First-principles data

iron boride Fe2B7 (Pbam, no. 55) | r²SCAN | energy of the cheapest swap of two unlike atoms: 2.89 eV
BaLu2Se4 (Pnma) | r²SCAN | energy of the cheapest swap of two unlike atoms: 2.62 eV
Ir3Cu intermetallic (R-3m, no. 166) | r²SCAN | energy of the cheapest swap of two unlike atoms: 0.74 eV
MgZn2P2 (P-3m1), elements: metals | r²SCAN | energy of the cheapest swap of two unlike atoms: 1.07 eV
Cs3AuPb4 intermetallic (Pmmn, no. 59) | r²SCAN | energy of the cheapest swap of two unlike atoms: 1.26 eV
Zr4AsTe5 (C2/m) | r²SCAN+rVV10 (remark: another defect is cheaper) | energy of the cheapest swap of two unlike atoms: 1.52 eV
Ca2FeNi16 intermetallic (R3m, no. 160) | r²SCAN | energy of the cheapest swap of two unlike atoms: 0.08 eV
Mn4Fe3Al intermetallic (Immm, no. 71) | r²SCAN | energy of the cheapest swap of two unlike atoms: 0.18 eV
LaZn2Al2 intermetallic (I4/mmm, no. 139) | r²SCAN | energy of the cheapest swap of two unlike atoms: 0.26 eV
AgCu2AsTe4 (I-4), elements: metals | r²SCAN+rVV10 | energy of the cheapest swap of two unlike atoms: -0.19 eV
barium gallium arsenide BaGa2As2 (P21/c, no. 14) | r²SCAN+rVV10 | energy of the cheapest swap of two unlike atoms: 2.53 eV
SnIn5Sb3Te (P1, no. 1) | r²SCAN+rVV10 | energy of the cheapest swap of two unlike atoms: 0.07 eV
stannite-type CdCu2SiTe4 | r²SCAN+rVV10 | energy of the cheapest swap of two unlike atoms: 0.32 eV
Mn2Ge3O8 (P4332, no. 212), elements: metals | r²SCAN+U | energy of the cheapest swap of two unlike atoms: 2.28 eV
Ca3SnTe4 (R-3m), elements: metals | r²SCAN | energy of the cheapest swap of two unlike atoms: -0.12 eV
Co3Ga2 intermetallic (P4/mmm, no. 123) | r²SCAN | energy of the cheapest swap of two unlike atoms: 0.07 eV
beryllium cadmium tin arsenide BeCdSn2As4 (I-42m, no. 121) | r²SCAN+rVV10 | energy of the cheapest swap of two unlike atoms: 0.60 eV
zinc manganese sulfide ZnMn2S4 (Fd-3m, no. 227) | r²SCAN | energy of the cheapest swap of two unlike atoms: 0.60 eV
lutetium silicide Lu3Si4 (Immm, no. 71), elements: metals | r²SCAN (remark: another defect is cheaper) | energy of the cheapest swap of two unlike atoms: 4.56 eV
MnFe7 (I4/mmm) | r²SCAN | energy of the cheapest swap of two unlike atoms: -0.28 eV
praseodymium manganese cobalt germanide PrMnCoGe2 (I-4m2, no. 119) | r²SCAN | energy of the cheapest swap of two unlike atoms: 0.43 eV
Co2Ni intermetallic (Pnma, no. 62) | r²SCAN | energy of the cheapest swap of two unlike atoms: 0.09 eV
calcium indium arsenide CaIn2As2 (P63/mmc, no. 194), elements: metals | r²SCAN | energy of the cheapest swap of two unlike atoms: 1.98 eV
Ba2Mg6Sn3 intermetallic (P-62m, no. 189) | r²SCAN | energy of the cheapest swap of two unlike atoms: 0.82 eV